| Crystal | Case | Theory | Remark | Φ_coated − Φ_uncoated [eV] |
|---|---|---|---|---|
| bare Rh(111) | ordered monolayer of the phosphonic acid C18H39O3P (R-PO(OH)2 → RPO3* + H2, R = octadecyl), 4.6 molecules per nm², 2 per cell | BEEF-vdW on rev-vdW-DF2 geometries | this kind of calculation missed its lab check; such changes were mostly too negative | -0.88 |